When CeHf₃Si₄ (space group Pm) (+1% strain along the [100] axis, no transverse cell relaxation) is calculated with PBEsol, the total energy per atom referenced to zero strain is 1.406 meV atom⁻¹ and the uniaxial stress (+ tensile, − compressive) is 2.556 GPa.